We ran DFT-HSE06 on W replacing Si near the interface of a SiO₂ overlayer on Si₃N₄ (1.2 Å into the amorphous SiO2 from interface 2, at a site bonded to 1 N + 3 O) (remark: one site in one model; includes a wider rearrangement of the stack; not converged with the cell's size; this method missed its lab check) and found that its 0/-2 trap level above the valence band edge of amorphous Si₃N₄ is 3.48 eV, its (0/-2) charge transition level below the CBM of amorphous Si₃N₄ is 0.96 eV, its 0/-2 trap level above the valence band edge of amorphous SiO₂ is 5.82 eV and its (0/-2) charge transition level below the CBM of amorphous SiO₂ is 1.66 eV.